Simulation summary

According to r2SCAN meta-GGA, HfZrCuIn in P4mm has a modulus of the zirconium nuclear quadrupole coupling e²Qq/h of 9.29 MHz, a highest-frequency Zr NQR line of 2.79 MHz, a zz component of the Cu electric-field-gradient tensor in its principal axis system of -0.08 ×10²¹ V/m², an EFG asymmetry parameter η at the Cu site of 0.00, a modulus of the copper nuclear quadrupole coupling e²Qq/h of 0.413 MHz and a highest-frequency Cu NQR line of 0.207 MHz.
At the r2SCAN meta-GGA level, In4GaSn4 in P2/m shows a modulus of the gallium nuclear quadrupole coupling e²Qq/h of 12.2 MHz and a highest-frequency Ga NQR line of 6.35 MHz.
At the r2SCAN meta-GGA level, Hf2NbFe5B2 in P4/mbm shows a modulus of the niobium nuclear quadrupole coupling e²Qq/h of 9.82 MHz, a highest-frequency Nb NQR line of 1.64 MHz, a zz component of the B electric-field-gradient tensor in its principal axis system of -0.13 ×10²¹ V/m², an EFG asymmetry parameter η at the B site of 0.78, a modulus of the boron nuclear quadrupole coupling e²Qq/h of 0.127 MHz and a highest-frequency B NQR line of 0.070 MHz.
According to r2SCAN meta-GGA, Sr2Ca2P2O in I4/mmm has a modulus of the oxygen nuclear quadrupole coupling e²Qq/h of 1.63 MHz and a highest-frequency O NQR line of 0.488 MHz.
According to r2SCAN meta-GGA, Ca2Au4AlSi3 in P-4m2 has a modulus of the aluminum nuclear quadrupole coupling e²Qq/h of 6.16 MHz and a highest-frequency Al NQR line of 1.85 MHz.
At the r2SCAN meta-GGA level, ScHf2Zr7 in Immm shows a modulus of the hafnium nuclear quadrupole coupling e²Qq/h of 726 MHz and a highest-frequency Hf NQR line of 142 MHz.
According to r2SCAN meta-GGA, Ti2Ta8Ru in C2/m has a modulus of the ruthenium nuclear quadrupole coupling e²Qq/h of 11.3 MHz and a highest-frequency Ru NQR line of 3.17 MHz.
According to r2SCAN meta-GGA, Na2MnVSe4 in P2/m has a modulus of the vanadium nuclear quadrupole coupling e²Qq/h of 5.74 MHz and a highest-frequency V NQR line of 1.12 MHz.
At the r2SCAN meta-GGA level, Sc2MnPdC in P4/mmm shows a modulus of the manganese nuclear quadrupole coupling e²Qq/h of 134 MHz, a highest-frequency Mn NQR line of 40.2 MHz, a zz component of the Pd electric-field-gradient tensor in its principal axis system of 6.76 ×10²¹ V/m², an EFG asymmetry parameter η at the Pd site of 0.16, a modulus of the palladium nuclear quadrupole coupling e²Qq/h of 108 MHz and a highest-frequency Pd NQR line of 32.2 MHz.
According to r2SCAN+U, CrTiWO6 in P42nm has a modulus of the titanium nuclear quadrupole coupling e²Qq/h of 14.3 MHz, a highest-frequency Ti NQR line of 2.98 MHz, a zz component of the W electric-field-gradient tensor in its principal axis system of -13.0 ×10²¹ V/m² and an EFG asymmetry parameter η at the W site of 0.49.
According to r2SCAN+rVV10, C2H6BiN9OS in P-1 has a modulus of the oxygen nuclear quadrupole coupling e²Qq/h of 10.2 MHz, a highest-frequency O NQR line of 3.03 MHz, a zz component of the S electric-field-gradient tensor in its principal axis system of -21.1 ×10²¹ V/m², an EFG asymmetry parameter η at the S site of 0.42, a modulus of the sulfur nuclear quadrupole coupling e²Qq/h of 35.4 MHz and a highest-frequency S NQR line of 18.2 MHz.
At the r2SCAN meta-GGA level, RhZnIn in P-62m shows a modulus of the indium nuclear quadrupole coupling e²Qq/h of 111 MHz and a highest-frequency In NQR line of 18.1 MHz.
According to r2SCAN meta-GGA, Zr3Ta3FeGa2 in P-62m has a modulus of the gallium nuclear quadrupole coupling e²Qq/h of 36.0 MHz and a highest-frequency Ga NQR line of 18.0 MHz.
At the r2SCAN meta-GGA level, Mg4AuIn2 in I4/mmm shows a modulus of the indium nuclear quadrupole coupling e²Qq/h of 86.3 MHz and a highest-frequency In NQR line of 14.4 MHz.
According to r2SCAN+rVV10, LiAsI4 in C2/c has a modulus of the arsenic nuclear quadrupole coupling e²Qq/h of 49.3 MHz and a highest-frequency As NQR line of 25.5 MHz.
According to r2SCAN+U, RbAcCoO4 in P21/m has a modulus of the cobalt nuclear quadrupole coupling e²Qq/h of 62.6 MHz, a highest-frequency Co NQR line of 13.4 MHz, a zz component of the Ac electric-field-gradient tensor in its principal axis system of -24.2 ×10²¹ V/m² and an EFG asymmetry parameter η at the Ac site of 0.96.
According to r2SCAN+U, BaZnFeF7 in P21/c has a modulus of the zinc nuclear quadrupole coupling e²Qq/h of 12.7 MHz, a highest-frequency Zn NQR line of 3.81 MHz, a zz component of the Fe electric-field-gradient tensor in its principal axis system of -1.94 ×10²¹ V/m² and an EFG asymmetry parameter η at the Fe site of 0.19.
According to r2SCAN meta-GGA, Ti2NbRh2Al5 in P4/mbm has a modulus of the niobium nuclear quadrupole coupling e²Qq/h of 31.8 MHz, a highest-frequency Nb NQR line of 5.30 MHz, a zz component of the Rh electric-field-gradient tensor in its principal axis system of -2.06 ×10²¹ V/m² and an EFG asymmetry parameter η at the Rh site of 0.58.
At the r2SCAN+U level, Sr3HfV2O9 in C2 shows a modulus of the vanadium nuclear quadrupole coupling e²Qq/h of 3.92 MHz and a highest-frequency V NQR line of 0.764 MHz.
At the r2SCAN meta-GGA level, Pt2CuB2 in I4/mmm shows a modulus of the boron nuclear quadrupole coupling e²Qq/h of 0.906 MHz and a highest-frequency B NQR line of 0.453 MHz.
According to r2SCAN meta-GGA, TmZrSb in I4/mmm has a modulus of the antimony nuclear quadrupole coupling e²Qq/h of 23.3 MHz and a highest-frequency Sb NQR line of 7.00 MHz.
According to r2SCAN meta-GGA, Ni6RuGa in Fmmm has a modulus of the gallium nuclear quadrupole coupling e²Qq/h of 20.7 MHz and a highest-frequency Ga NQR line of 10.7 MHz.
At the r2SCAN+rVV10 level, Ba2ScUS6 in P21/c shows a modulus of the scandium nuclear quadrupole coupling e²Qq/h of 1.78 MHz and a highest-frequency Sc NQR line of 0.381 MHz.
At the r2SCAN meta-GGA level, Pb2(BO3)Br in P321 shows a modulus of the bromine nuclear quadrupole coupling e²Qq/h of 6.38 MHz and a highest-frequency Br NQR line of 3.19 MHz.